When the Ti_Rh-H_i pair in rhodium (Fm-3m, no. 225) (supercell, N_sites = 108) is calculated with r²SCAN (remark: not checked against measurements), the maximum binding energy among the configurations examined (attraction positive) is 0.043 eV.

When an O atom (bonded to 1 In and 3 Zn; 2.93 Å from the defect) at an O vacancy (charge 0; the missing O was bonded to 2 In and 2 Zn; nearest metals Zn at 1.7 Å, In at 1.9 Å, In at 2.3 Å, Zn at 2.3 Å and Zn at 2.9 Å) in amorphous In-Zn mixed oxide with a molar In-to-Zn ratio of 1:5 is calculated with r²SCAN (remark: not checked against measurements; a learned potential made the glass; it may ionize in a larger cell; with the core hole its sign may differ), the ΔEB(O 1s, initial state) with respect to the pristine-film O average is 0.15 eV and the O 1s binding energy shift in the initial-state approximation, relative to the same atom without the defect is 0.14 eV.